{"formula": "CdPb6Se7", "sg": "I4/mmm", "xc": "ωB97X", "remark": "doubtful: the k-mesh, or the interpolation on it, may be too coarse", "calculated bandgap [eV]": 7.65}